We ran r2SCAN meta-GGA on NaLi₂BrI₂ in I4/mmm, #139 (remark: doubtful: the cell and its end members may not have kept one structure) and found that its E_mix (ref. Na₃BrI₂ and Li₃BrI₂, both I4/mmm) is 3.953 meV per atom.